First-principles data

ZrRuTe (F-43m) by r2SCAN+rVV10 → formation enthalpy -0.8 eV per atom
hexagonal InGaTe2 (#187) by HSE06 hybrid DFT → calculated band gap 0.9 eV
tetragonal KAlTe2 (#140) by r2SCAN+rVV10 → crystallographic density D_x 4.21 g/cm3, energy relative to competing phases -84 meV per atom, cohesion energy 3.37 eV per atom
rhombohedral Cd2P2Se6 (#148) by r2SCAN+rVV10 → formation enthalpy -0.4 eV per atom
MnV2Se3 (P63/mmc) by HSE06 hybrid DFT → calculated band gap 2.4 eV
rhombohedral NaGaSnP2 (#160) by HSE06 hybrid DFT → calculated band gap 1.1 eV
tetragonal Ba2SrH4Cl2 (#139) by a fit to the RPA's screening (on r2SCAN's bands) → screening wave vector 1.25 Å⁻¹
orthorhombic MnHf2O5 (#63) by HSE06 hybrid DFT → largest local moment 4.14 Bohr magnetons, saturation magnetisation μ_0M_s 0.00 T, FM stabilisation energy against the most favourable competing order -8 meV per magnetic atom
tetragonal Bi2ThO4I2 (#139) by r2SCAN+rVV10 → shear modulus G 27 GPa, E-modulus 69 GPa
monoclinic CaMg7Ni2O10 (#12), (001) surface, against: Si by r2SCAN+U+rVV10 → ionisation potential from a semi-local functional 4.49 eV, semilocal electron affinity χ = E_vac − E_C 0.63 eV
monoclinic Hf15NbGe16 (#8) by DFT-LDA → shear modulus G 79 GPa, E-modulus 201 GPa
tetragonal ZnBe3Se4 (#121) by r2SCAN meta-GGA → formation enthalpy -0.9 eV per atom